dimolybdenum carbide (Mo2C) (I4/mcm, #140); MN15-L; DOS near EF (about ±0.4 eV) 0.578 states/eV per atom
Rh5NiAl4 (P4/mmm, #123), (110) surface plane, 8.4-Å-thick slab; DFT-HSE06; calculated bandgap 0.00 eV
Ce2N2Se (P-3m1), (11-20) surface, 3.9 Å film; r2SCAN+SOC (remark: doubtful: it includes the strain energy of another functional's geometry); γ_surf 0.99 J/m²
TaW2MoSe8 (Cm, #8); r2SCAN+D3(BJ); DOS near EF (about ±0.4 eV) 0.252 states/eV per atom
KSnBr3 (Cmcm); HISS; calculated minimum vertical band gap 3.120 eV; hole conductivity effective mass (directional harmonic mean) 0.518 m_0
Mg2Cd3SSe4 (Cm, #8); DFT-r2SCAN; unit-cell parameter a 7.351 Å; unit-cell edge length b 4.244 Å; lattice parameter c 17.53 Å
In4Se3S (P-3m1, #164), neutral Se monovacancy (V_Se) (site 1 of 3), 48-atom supercell, referenced to the pure elements; r2SCAN+D3(BJ); formation enthalpy 2.59 eV
MgCuAgI4 (I-4); DFT-PBEsol; hole conductivity effective mass (directional harmonic mean) 0.673 m_0; Voigt–Reuss–Hill shear modulus 7.96 GPa; Hill-averaged Young's modulus 20.73 GPa; largest normal-mode wavenumber at the simulation cell's Brillouin-zone center 251.5 cm⁻¹; enthalpy of mixing ΔH_mix from the I-42m end members MgCu2I4 and MgAg2I4 -0.570 meV atom⁻¹; Poisson's ratio (Voigt–Reuss–Hill average) 0.302
half-Heusler LiMgBi (F-43m, #216); DFT-r2SCAN; longitudinal acoustic velocity (polycrystalline average) 3.666 km/s; S-wave velocity of the polycrystalline material 2.227 km/s; Debye temperature from elastic constants 247.1 K
Ga2S3, Co substituting for Ga (6-fold site) in a sheet, 1 in 16; DFT-HSE06 (remark: doubtful); IP 7.27 eV
Al4GaB7P12 (P3m1, #156), intermediate pair; optB86b-vdW; calculated HOMO-LUMO gap 0.198 eV
L12 Pt3Ag (Pm-3m), Y substituting for Ag, 12.5% Y; DFT-PBEsol; DOS near EF (about ±0.4 eV) 0.884 states/eV per atom
CaPdIn (P31m, #157), neutral Pd monovacancy (V_Pd) (next to 3 Ca and 6 In), 27-atom supercell, referenced to the pure elements; WC (remark: doubtful: it includes the strain energy of another functional's geometry); formation enthalpy 1.68 eV
Zr2TiS3Se3, Sc dopant on a Zr site (Sc_Zr) (next to 3 S and 3 Se) in a sheet, on 1 of 6 sublattice sites; DFT-r2SCAN (remark: doubtful); substitution energy E_sub 0.23 eV
MgHf5Ir6 (C2/m, #12), Fe dopant on an Ir site (Fe_Ir) (next to 6 Hf, 4 Ir and 2 Mg), on 1 of 12 sublattice sites; MACE-MPA-0 (machine-learned potential); substitution energy E_sub 1.19 eV
La2AuGe (P2_1/m, #11), neutral Ar interstitial (Ar_i), supercell of 32 atoms; DFT-r2SCAN; DOS near EF (about ±0.4 eV) 0.822 states/eV per atom
Ti4Co7Ge6 (Im-3m, #229), neutral H interstitial (H_i), supercell of 34 atoms; DFT-HSE06 (remark: doubtful: the average over energy may be far from the value at the Fermi level itself, and can even change the other way); DOS near EF (about ±0.4 eV) 0.604 states/eV per atom
MgPd8 (I4/mmm), (110) surface, 11.7 Å film; r2SCAN+SOC; γ_surf 1.67 J/m²
Hf2Zr2CN (Cmmm, #65), (100) surface plane, 15.1-Å-thick slab; DFT-PBEsol; vacuum work function 3.44 eV
AlIn3O4 (Amm2); DFT-PBEsol; bulk modulus 96 GPa
La2CoAl8 (P4/mmm), neutral Al-on-La antisite, 33-atom cell; DFT-r2SCAN; DOS near EF (about ±0.4 eV) 0.377 states/eV per atom
Ti9VSi6 (P312, #149), neutral O interstitial (O_i), supercell of 32 atoms; DFT-HSE06; DOS near EF (about ±0.4 eV) 0.398 states/eV per atom
YCd2BiO6 (R3, #146), neutral Cd monovacancy (V_Cd) (site 2 of 2), 30-atom supercell, referenced to the pure elements; DFT-PBEsol; formation enthalpy 5.52 eV
FePt4Ni4 (I4/mmm); DFT-PBEsol; calculated bandgap 0.00 eV